Calculated properties

Formula	Space group	System	Functional	Sn IS vs. CaSnO₃ or SnO₂ [mm/s]	Quadrupolar splitting for Sn [mm/s]	Vzz at the Sn nucleus [×10²¹ V/m²]	ηQ(Sn)
La₁₂Co₆Sn	Im3̄, no. 204	tin-119 Mössbauer spectra	DFT-r2SCAN	1.88	0.00	0.044	0.85
LaNiRhSnAs	P4/nmm, no. 129	tin-119 Mössbauer spectra	DFT-r2SCAN	1.61	0.85	-10.2	0.00
HfSn2	Fddd	119Sn Mössbauer spectrum	DFT-r2SCAN	1.99	1.39	-15.9	0.58
La₂Sn	Pnma, no. 62	tin-119 Mössbauer spectra	DFT-r2SCAN	1.85	0.61	-6.44	0.95